At the HSE06 + one-dimensional multiphonon theory level, the C interstitial in m-HfO2 (μ_tot(q = +3) = 1 μB, μ_tot(q = +2) = 0 μB, q = +3 in a metastable atomic configuration) (remark: one charge is never the lowest (negative U); the host also self-traps holes; the repulsion is overstated; such values missed their lab check badly, and real capture can be far faster) shows a direct multiphonon capture cross-section at 300 K (hole capture at charge +2) of 2.4e-20 cm², a direct multiphonon capture cross-section at 150 K (hole capture at charge +2) of 5.2e-22 cm², a direct multiphonon capture cross-section at 450 K (hole capture at charge +2) of 1.5e-19 cm², a direct multiphonon capture coefficient at 300 K (hole capture at charge +2) of 1.6e-13 cm³/s and an activation energy of the capture cross-section near 300 K (hole capture at charge +2) of 0.13 eV.